Within r2SCAN, an O atom (bonded to 2 In, 1 Ga and 1 Zn at 1.82 to 2.25 Å) in InGaZnO4 quenched into the amorphous state at 270 K ps⁻¹ (defect-free, melt-quenched sample 8) (remark: such values missed their lab check; a learned potential made the glass) is found to have a C_Q(¹⁷O) of -3.59 MHz and a quadrupole asymmetry parameter η of 0.40.